Simulation summary

We ran DFT-PBEsol on MgBa$_{2}$SeO$_{6}$ (Fm$\bar{3}$m) and found that its longitudinal speed of sound in a polycrystal is 6.135 km/s, its transverse speed of sound in a polycrystal is 3.580 km/s and its elastic Debye temperature is 509.8 K. We ran DFT-PBEsol on Ir$_{7}$Ru (Fm$\bar{3}$m) and found that its lowest optical phonon at the zone centre (negative if imaginary) is 110.4 cm⁻¹, its electron-phonon coupling constant λ is 0.399 and its electrons' mean free path at 300 K is 8.386 nm.